First-principles data

| Compound | Space group | Theory | Result |
|---|---|---|---|
| W5Ge3 | I4/mcm | DFT-r2SCAN | W c-axis RMS displacement at 298 K 0.067 Å; rms thermal displacement of W atoms normal to the c axis at 298 K 0.061 Å; Ge c-axis RMS displacement at 298 K 0.078 Å; rms thermal displacement of Ge atoms normal to the c axis at 298 K 0.061 Å |
| CdGeN2 | I-42d | DFT-r2SCAN | Cd c-axis RMS displacement at 298 K 0.088 Å; rms thermal displacement of Cd atoms normal to the c axis at 298 K 0.074 Å; Ge c-axis RMS displacement at 298 K 0.059 Å; rms thermal displacement of Ge atoms normal to the c axis at 298 K 0.058 Å; N c-axis RMS displacement at 298 K 0.075 Å; rms thermal displacement of N atoms normal to the c axis at 298 K 0.069 Å |
| tetragonal Os2SrP2 | I4/mmm, #139 | DFT-r2SCAN | Sr c-axis RMS displacement at 298 K 0.089 Å; rms thermal displacement of Sr atoms normal to the c axis at 298 K 0.103 Å; Os c-axis RMS displacement at 298 K 0.099 Å; rms thermal displacement of Os atoms normal to the c axis at 298 K 0.056 Å; P c-axis RMS displacement at 298 K 0.085 Å; rms thermal displacement of P atoms normal to the c axis at 298 K 0.074 Å |
| PrPtAl | Pnma | DFT-r2SCAN | √⟨u_a²⟩ of Al at 298 K 0.096 Å; square root of the b-axis mean-square displacement of Al at 298 K 0.095 Å; Al c-axis RMS displacement at 298 K 0.093 Å |
| orthorhombic K2BiF5 (potassium pentafluorobismuthate(III)) | Pnma, #62 | DFT-r2SCAN | √⟨u_a²⟩ of F at 298 K 0.155 Å; square root of the b-axis mean-square displacement of F at 298 K 0.142 Å; F c-axis RMS displacement at 298 K 0.161 Å |
| rhombohedral Ca3Sc2Se6O18 | R-3c, #167 | DFT-r2SCAN | O c-axis RMS displacement at 298 K 0.127 Å; rms thermal displacement of O atoms normal to the c axis at 298 K 0.101 Å |
| tetragonal Ba4KSb3O | I4/mcm, #140 | r²SCAN+rVV10 | K c-axis RMS displacement at 298 K 0.236 Å; rms thermal displacement of K atoms normal to the c axis at 298 K 0.126 Å; Ba c-axis RMS displacement at 298 K 0.110 Å; rms thermal displacement of Ba atoms normal to the c axis at 298 K 0.116 Å; Sb c-axis RMS displacement at 298 K 0.119 Å; rms thermal displacement of Sb atoms normal to the c axis at 298 K 0.109 Å |
| monoclinic CuBa2AsO | P2_1/m, #11 | r²SCAN+rVV10 | √⟨u_a²⟩ of As at 298 K 0.096 Å; square root of the b-axis mean-square displacement of As at 298 K 0.084 Å; As c-axis RMS displacement at 298 K 0.105 Å; √⟨u_a²⟩ of O at 298 K 0.099 Å; square root of the b-axis mean-square displacement of O at 298 K 0.111 Å; O c-axis RMS displacement at 298 K 0.132 Å |
| orthorhombic FeY2SbO7 | Imma, #74 | r²SCAN+U | √⟨u_a²⟩ of Y at 298 K 0.069 Å; square root of the b-axis mean-square displacement of Y at 298 K 0.086 Å; Y c-axis RMS displacement at 298 K 0.082 Å; √⟨u_a²⟩ of Fe at 298 K 0.065 Å; square root of the b-axis mean-square displacement of Fe at 298 K 0.062 Å; Fe c-axis RMS displacement at 298 K 0.061 Å |
| orthorhombic AlTb | Pbcm, #57 | DFT-r2SCAN | √⟨u_a²⟩ of Tb at 298 K 0.085 Å; square root of the b-axis mean-square displacement of Tb at 298 K 0.087 Å; Tb c-axis RMS displacement at 298 K 0.091 Å; √⟨u_a²⟩ of Al at 298 K 0.089 Å; square root of the b-axis mean-square displacement of Al at 298 K 0.087 Å; Al c-axis RMS displacement at 298 K 0.089 Å |
| brownmillerite GaScSr2O5 | - | DFT-r2SCAN | √⟨u_a²⟩ of Sr at 298 K 0.077 Å; square root of the b-axis mean-square displacement of Sr at 298 K 0.082 Å; Sr c-axis RMS displacement at 298 K 0.095 Å; √⟨u_a²⟩ of Sc at 298 K 0.087 Å; square root of the b-axis mean-square displacement of Sc at 298 K 0.059 Å; Sc c-axis RMS displacement at 298 K 0.060 Å |
| orthorhombic Ba(OH)Br (barium hydroxybromide) | Pnma, #62 | DFT-r2SCAN | √⟨u_a²⟩ of Ba at 298 K 0.128 Å; square root of the b-axis mean-square displacement of Ba at 298 K 0.119 Å; Ba c-axis RMS displacement at 298 K 0.165 Å; √⟨u_a²⟩ of O at 298 K 0.132 Å; square root of the b-axis mean-square displacement of O at 298 K 0.135 Å; O c-axis RMS displacement at 298 K 0.159 Å |
| monoclinic MoCrGa2O6 | C2/c, #15 | r²SCAN+U | √⟨u_a²⟩ of Mo at 298 K 0.060 Å; square root of the b-axis mean-square displacement of Mo at 298 K 0.057 Å; Mo c-axis RMS displacement at 298 K 0.056 Å; √⟨u_a²⟩ of O at 298 K 0.079 Å; square root of the b-axis mean-square displacement of O at 298 K 0.074 Å; O c-axis RMS displacement at 298 K 0.071 Å |
| triclinic NaPO3 (sodium metaphosphate) | P-1, #2 | DFT-r2SCAN | √⟨u_a²⟩ of Na at 298 K 0.116 Å; square root of the b-axis mean-square displacement of Na at 298 K 0.117 Å; Na c-axis RMS displacement at 298 K 0.123 Å; √⟨u_a²⟩ of P at 298 K 0.077 Å; square root of the b-axis mean-square displacement of P at 298 K 0.090 Å; P c-axis RMS displacement at 298 K 0.090 Å |
| BiAsO4 | P21/c | DFT-r2SCAN | √⟨u_a²⟩ of O at 298 K 0.100 Å; square root of the b-axis mean-square displacement of O at 298 K 0.109 Å; O c-axis RMS displacement at 298 K 0.104 Å |
| ScMoO4 | Pbcn | r²SCAN+U | √⟨u_a²⟩ of O at 298 K 0.078 Å; square root of the b-axis mean-square displacement of O at 298 K 0.076 Å; O c-axis RMS displacement at 298 K 0.073 Å |
| monoclinic Ga4MnO8 | C2/m, #12 | r²SCAN+U | √⟨u_a²⟩ of O at 298 K 0.078 Å; square root of the b-axis mean-square displacement of O at 298 K 0.065 Å; O c-axis RMS displacement at 298 K 0.078 Å |
| orthorhombic AlPtSc | Pnma, #62 | DFT-r2SCAN | √⟨u_a²⟩ of Sc at 298 K 0.085 Å; square root of the b-axis mean-square displacement of Sc at 298 K 0.084 Å; Sc c-axis RMS displacement at 298 K 0.087 Å; √⟨u_a²⟩ of Pt at 298 K 0.090 Å; square root of the b-axis mean-square displacement of Pt at 298 K 0.071 Å; Pt c-axis RMS displacement at 298 K 0.079 Å |
| orthorhombic RuB (ruthenium monoboride) | Immm, #71 | DFT-r2SCAN | √⟨u_a²⟩ of Ru at 298 K 0.052 Å; square root of the b-axis mean-square displacement of Ru at 298 K 0.048 Å; Ru c-axis RMS displacement at 298 K 0.045 Å; √⟨u_a²⟩ of B at 298 K 0.073 Å; square root of the b-axis mean-square displacement of B at 298 K 0.061 Å; B c-axis RMS displacement at 298 K 0.065 Å |
| trigonal MoNb2Ba3O9 | P-3m1, #164 | r²SCAN+U | O c-axis RMS displacement at 298 K 0.080 Å; rms thermal displacement of O atoms normal to the c axis at 298 K 0.080 Å |
| AgIn3As2Se2 | P-4m2 | r²SCAN+rVV10 | Ag c-axis RMS displacement at 298 K 0.220 Å; rms thermal displacement of Ag atoms normal to the c axis at 298 K 0.209 Å; In c-axis RMS displacement at 298 K 0.123 Å; rms thermal displacement of In atoms normal to the c axis at 298 K 0.116 Å; As c-axis RMS displacement at 298 K 0.112 Å; rms thermal displacement of As atoms normal to the c axis at 298 K 0.107 Å |
| orthorhombic Sc2CaS4 | Pnma, #62 | DFT-r2SCAN | √⟨u_a²⟩ of Ca at 298 K 0.119 Å; square root of the b-axis mean-square displacement of Ca at 298 K 0.089 Å; Ca c-axis RMS displacement at 298 K 0.101 Å; √⟨u_a²⟩ of Sc at 298 K 0.090 Å; square root of the b-axis mean-square displacement of Sc at 298 K 0.081 Å; Sc c-axis RMS displacement at 298 K 0.083 Å |
| orthorhombic Li5GaO4 (pentalithium gallate) | Pbca, #61 | DFT-r2SCAN | √⟨u_a²⟩ of Li at 298 K 0.102 Å; square root of the b-axis mean-square displacement of Li at 298 K 0.101 Å; Li c-axis RMS displacement at 298 K 0.103 Å; √⟨u_a²⟩ of Ga at 298 K 0.067 Å; square root of the b-axis mean-square displacement of Ga at 298 K 0.070 Å; Ga c-axis RMS displacement at 298 K 0.069 Å |
| ZnWN2 | P63mc | DFT-r2SCAN | Zn c-axis RMS displacement at 298 K 0.050 Å; rms thermal displacement of Zn atoms normal to the c axis at 298 K 0.093 Å; W c-axis RMS displacement at 298 K 0.041 Å; rms thermal displacement of W atoms normal to the c axis at 298 K 0.040 Å; N c-axis RMS displacement at 298 K 0.055 Å; rms thermal displacement of N atoms normal to the c axis at 298 K 0.059 Å |
| Ba2ZnAs2 | Ibam | r²SCAN+rVV10 | √⟨u_a²⟩ of Ba at 298 K 0.114 Å; square root of the b-axis mean-square displacement of Ba at 298 K 0.108 Å; Ba c-axis RMS displacement at 298 K 0.112 Å; √⟨u_a²⟩ of Zn at 298 K 0.108 Å; square root of the b-axis mean-square displacement of Zn at 298 K 0.114 Å; Zn c-axis RMS displacement at 298 K 0.106 Å |
| Ti2(SO4)3 | P-1 | r²SCAN+U | √⟨u_a²⟩ of Ti at 298 K 0.082 Å; square root of the b-axis mean-square displacement of Ti at 298 K 0.081 Å; Ti c-axis RMS displacement at 298 K 0.081 Å; √⟨u_a²⟩ of S at 298 K 0.083 Å; square root of the b-axis mean-square displacement of S at 298 K 0.082 Å; S c-axis RMS displacement at 298 K 0.086 Å |
| monoclinic SnCr5Se8 | Cm, #8 | DFT-r2SCAN | √⟨u_a²⟩ of Cr at 298 K 0.095 Å; square root of the b-axis mean-square displacement of Cr at 298 K 0.088 Å; Cr c-axis RMS displacement at 298 K 0.093 Å; √⟨u_a²⟩ of Sn at 298 K 0.187 Å; square root of the b-axis mean-square displacement of Sn at 298 K 0.275 Å; Sn c-axis RMS displacement at 298 K 0.252 Å |
| BiInO3 | Pnma | DFT-r2SCAN | √⟨u_a²⟩ of O at 298 K 0.095 Å; square root of the b-axis mean-square displacement of O at 298 K 0.105 Å; O c-axis RMS displacement at 298 K 0.090 Å |
| orthorhombic Nd2SiO4Se | Pbcm, #57 | DFT-r2SCAN | √⟨u_a²⟩ of Nd at 298 K 0.072 Å; square root of the b-axis mean-square displacement of Nd at 298 K 0.074 Å; Nd c-axis RMS displacement at 298 K 0.085 Å; √⟨u_a²⟩ of Si at 298 K 0.059 Å; square root of the b-axis mean-square displacement of Si at 298 K 0.065 Å; Si c-axis RMS displacement at 298 K 0.063 Å |
| triclinic PtNi7Si8 | P-1, #2 | DFT-r2SCAN | √⟨u_a²⟩ of Ni at 298 K 0.065 Å; square root of the b-axis mean-square displacement of Ni at 298 K 0.064 Å; Ni c-axis RMS displacement at 298 K 0.071 Å; √⟨u_a²⟩ of Pt at 298 K 0.057 Å; square root of the b-axis mean-square displacement of Pt at 298 K 0.056 Å; Pt c-axis RMS displacement at 298 K 0.065 Å |
| orthorhombic CuNd2KS4 | Cmcm, #63 | DFT-r2SCAN | √⟨u_a²⟩ of K at 298 K 0.124 Å; square root of the b-axis mean-square displacement of K at 298 K 0.126 Å; K c-axis RMS displacement at 298 K 0.179 Å; √⟨u_a²⟩ of Nd at 298 K 0.079 Å; square root of the b-axis mean-square displacement of Nd at 298 K 0.090 Å; Nd c-axis RMS displacement at 298 K 0.090 Å |
| orthorhombic AlInZnO4 | Cmcm, #63 | DFT-r2SCAN | √⟨u_a²⟩ of Al at 298 K 0.067 Å; square root of the b-axis mean-square displacement of Al at 298 K 0.061 Å; Al c-axis RMS displacement at 298 K 0.066 Å; √⟨u_a²⟩ of O at 298 K 0.085 Å; square root of the b-axis mean-square displacement of O at 298 K 0.071 Å; O c-axis RMS displacement at 298 K 0.073 Å |